| crystal | space group | case | method | result |
|---|---|---|---|---|
| triclinic MnGa$_2$S$_3$Te | #1 | - | DFT (r2SCAN) | maximum atom-resolved spin moment 4.361 μ_B |
| Mn2Hg5 | P4/mbm | (100) surface, 4.9 Å film | DFT-PBEsol | DOS near E$_F$ (about ±0.2 eV) 0.604 states/eV per atom; maximum atom-resolved spin moment 3.970 μ_B |